Calculated properties

We ran HSE06+D3(BJ)//r2SCAN+rVV10 on a 6-atom Nb cluster on monolayer h-BN (unreacted with the surface) (remark: the same calculation in r2SCAN+rVV10 missed its lab check) and found that its energy of the heaped or upright form less the flat-lying form is -1.22 eV.
When AlN (wurtzite), Be content 16.7% and Hf content 16.7% of cation sites (σ = 0, single SQS configuration, Al₃₂Be₈Hf₈N₄₈) is calculated with r2SCAN+rVV10 (remark: this method missed its lab check), the thickness-extensional coupling factor squared, k_t² is 14.3 %.
We ran r2SCAN+rVV10 on (0001)-oriented wurtzite AlN between short-circuited oxygen-terminated IrO₂(100) electrodes (8 cation monolayers, rutile-phase IrO₂ epitaxially strained to the film, monodomain) (remark: the same calculation in HSE06 missed its lab check; an electrode reconstructed; an interface reacted) and found that its Schottky barrier for electrons ΦBn (P away from the contact) is 3.59 eV, its electron barrier height for polarization directed toward the interface is 3.29 eV, its hole barrier height for polarization directed away from the interface is 1.33 eV and its depth of the valence-band maximum below the electrode Fermi level (P toward the interface) is 1.63 eV.
We ran RPBE//rev-vdW-DF2 on *C₂H₅ → *C₂H₄ + *H on theta-CuAl₂(001) (Al-terminated) (remark: not checked against measurements) and found that its reaction energy relative to isolated adsorbed species, without coadsorbate interactions is 0.35 eV.
We ran r2SCAN on a vacancy–F defect pair (V_Si–F_C) in 4H-SiC (on the hexagonal site of Si and the quasi-cubic site of C, magnetic moment 1 μB at charge -2 and 0 μB at charge -3, metastable configuration at charge -3) (remark: such energies were too low in their lab check) and found that its Franck-Condon photoionization energy for electron release from charge -3 is 0.42 eV and its vertical luminescence energy for valence-band hole capture, initial defect charge -3 is 2.18 eV.
We ran r2SCAN+rVV10 on the reaction O-H* + (O)2AlCl* → (O)3Al* + HCl (later ligand exchange; following O-H* + AlCl3 → O-AlCl2* + HCl and then O-H* + O-AlCl2* → (O)2AlCl* + HCl; the grafted Al is bonded to two O and one OH of the surface) on amorphous SiO₂ with a surface OH concentration of 4.1 per nm² (1.45 nm² surface cell) (remark: this method missed its lab check on barriers; one patch of a glass that a learned potential made) and found that its Ea is 1.04 eV, its ΔE‡_rev (adsorbed products) is 0.00 eV and its energetic span δE, max(Ej − Ei) with state j after state i, desorption included is 1.50 eV.
When a native N interstitial (Nᵢ) in β-Si₃N₄ (charge +2, spin 1/2, about Cs symmetry, nucleus: N with 3 Si at 1.68 to 1.76 Å, 3.35 Å from the atom with the most spin, mean of 2 alike) is calculated with DD-PBE0 on HSE06 geometries, the a_iso(¹⁴N) is 2.97 MHz, the ¹⁴N anisotropic hyperfine constant b (A∥ = a + 2b) is 1.40 MHz, the ¹⁴N NQCC is -2.05 MHz and the Voronoi spin population of the atom is 0.023 electrons.
We ran r2SCAN on r2SCAN+rVV10 geometries on a surface Ru atom (bonded to 9 Ru, and to N of the adsorbate; 1.1 Å below the adsorbate-free surface's top heavy atom; one of 2 alike) beside intact adsorbed Zr(NMe2)4 on (0001) face of ruthenium with 25% of its hcp hollows filled by oxygen in a 2×2 superstructure (0.99 nm⁻² coverage) and found that its net Bader charge of the ruthenium atom in the ground state is 0.17 e and its QTAIM charge of Ru in the presence of the core hole, including the hole's charge is -0.14 e.